Simulation summary

compound & space group & functional & calculated Eg [eV] \\
\hline
triclinic RuZr16Pb15O48 & P1 & HSE06 hybrid DFT & 2.42 \\
Y2Sc3Rh2 & C2/c & r2SCAN meta-GGA & 0.00 \\
monoclinic CdCu2SiO4 & Pc & HSE06 hybrid DFT & 1.37 \\
orthorhombic RhNiLa2 & Amm2 & r2SCAN meta-GGA & 0.00 \\
Mg2Ir5AlB2 & P4/mbm & r2SCAN meta-GGA & 0.00 \\
double perovskite NbScSr2O6 & P21/c & DD-r²SCANH with spin-orbit coupling & 5.42 \\
tetragonal RuZn12Cd3Se16 & I-42m & r²SCANh & 1.19 \\
LuBiTe3 & R-3m & HSE06 hybrid DFT & 1.44 \\
orthorhombic ordered Sn0.875Ge0.125O2 & Immm & HSE06 hybrid DFT & 2.81 \\
Ba10Bi4O3 & I4/mmm & r²SCAN+rVV10 & 0.00 \\
triclinic Fe15WP64 & P1 & r²SCANh & 1.02 \\
monoclinic strontium triarsenide (SrAs3) & C2/m & HSE06 hybrid DFT & 0.47 \\